Task: estimate the r2SCAN meta-GGA result for a Ga atom (bonded to 4 O; 3.87 Å from the defect) at an O vacancy (charge +2; the missing O was bonded to 1 In and 2 Ga; nearest metals In at 2.3 Å, Ga at 2.5 Å, Zn at 2.9 Å, Ga at 3.1 Å and Ga at 3.5 Å) in amorphous InGaZnO4 of low density (5.53 g/cm³) (remark: such values missed their lab check; a learned potential made the glass).
Answer: C_Q (e²qQ/h) of ⁷¹Ga 11.7 MHz and asymmetry parameter of the nuclear quadrupole interaction 0.73

Task: estimate the r2SCAN with semicore states result for a Ga atom (bonded to 4 O at 1.84 to 1.88 Å) in amorphous multicomponent oxide with In, Ga and Zn cations in a mole ratio of 5:1:6 (defect-free, quenched sample 4) (remark: such values missed their lab check; a learned potential made the glass).
Answer: C_Q (e²qQ/h) of ⁷¹Ga -13.9 MHz